First-principles data

At the PBE0-D3(BJ) level, gaseous VCl3(NiPr2) shows a shortest V-Cl distance, centre to ligand of 2.160 Å, a longest V-Cl bond length, centre to ligand of 2.176 Å, a central-atom-to-ligand V-N distance of 1.781 Å, an intrinsic atomic orbital charge on the central V of 1.18 e and an atoms-in-molecules (AIM) charge of the central V atom of 1.87 e.